{"compound": "CoYSb2 (100)", "space_group": "P4/nmm, tetragonal", "system": "8.5 Å thick film", "method": "PBEsol+SOC", "electronic density of states near the Fermi level (within about 0.2 eV) [states/eV per atom]": 0.649, "maximum local spin moment [μ_B]": 0.692, "max. abs. orbital moment on a single atom [μ_B]": 0.040}
{"compound": "Pb7S5Se2", "space_group": "I4/mmm, tetragonal", "method": "HSE06", "calculated largest eigenvalue gap in the neighborhood of the Fermi level [eV]": 0.831, "calculated HOMO-LUMO gap [eV]": 0.831}
{"compound": "magnesium cyanamide (MgCN2)", "space_group": "R-3m, rhombohedral", "system": "substitutional selenium impurity at the magnesium site, 25% Se-doped", "method": "TPSSh", "calculated largest eigenvalue gap in the neighborhood of the Fermi level [eV]": 2.061, "calculated HOMO-LUMO gap [eV]": 2.061}
{"compound": "CrTl2AgCl6", "space_group": "C2/m, monoclinic", "method": "PBEsol", "smallest interatomic separation [Å]": 2.335}
{"compound": "CaLi2I4 (110)", "space_group": "C2/m, monoclinic", "system": "4.3 Å thick film", "method": "PBEsol", "calculated minimum direct band gap [eV]": 3.783}
{"compound": "InScO3", "space_group": "R3, rhombohedral", "system": "substitutional germanium impurity at the indium site (site 1 of 2), 1/8 substitution", "method": "HSE06", "remark": "doubtful: it includes the strain energy of another functional's geometry", "energy of substitution [eV]": 2.54}
{"compound": "Co4HfY", "space_group": "F-43m, cubic", "system": "neutral hafnium on the yttrium site, 24-atom host supercell", "method": "MS-PBEl", "electronic density of states near the Fermi level (within about 0.4 eV) [states/eV per atom]": 0.635, "spin polarization near the Fermi level [%]": -5.42, "total spin magnetic moment of the cell [μ_B]": 14.42, "maximum local spin moment [μ_B]": 1.168}
{"compound": "CuRhCoMo", "space_group": "I-4m2, tetragonal", "method": "HSE03", "bulk modulus B0 [GPa]": 258}
{"compound": "SiC2N4", "space_group": "Pn-3m, cubic", "system": "substitutional rhodium impurity at the silicon site, 1/8 substitution", "method": "PBEsol", "total spin magnetic moment of the cell [μ_B]": 1, "maximum local spin moment [μ_B]": 0.499}
{"compound": "ZrO2", "system": "(001) film, about 8 Å thick", "method": "PBEsol", "cell parameter a [Å]": 3.658, "cell length b [Å]": 3.658, "avg. NN distance rNN [Å]": 1.997, "separation of the outermost nuclei along the surface normal [Å]": 7.200}
{"compound": "AuIrTi4 (110)", "space_group": "P4/mmm, tetragonal", "system": "8.6 Å thick film", "method": "PET-OMAD-S (machine-learned potential)", "specific surface energy [J/m2]": 1.93}
{"compound": "Ir2MoTi3 (010)", "space_group": "Cmmm, orthorhombic", "system": "13.1 Å thick film", "method": "PBEsol", "electronic density of states near the Fermi level (within about 0.2 eV) [states/eV per atom]": 0.789}